Calculated properties

The ligand transfer F* + AlCl(CH3)2 → Cl* + AlF(CH3)2, which hands Cl to a top Si atom (originally bonded to 3 N and 1 F) on β-Si₃N₄(0001) with F and NH coverages of 6.0 and 6.0 nm⁻², respectively (1.50 nm² surface cell) was studied in r2SCAN+rVV10, where its QTAIM charge of the reacting Si atom in the transition state equals 3.12 e, its QTAIM charge of the reacting F atom in the transition state equals -0.90 e, its QTAIM charge of the reacting Al atom in the transition state equals 2.43 e and its QTAIM charge of the reacting Cl atom in the transition state equals -0.79 e.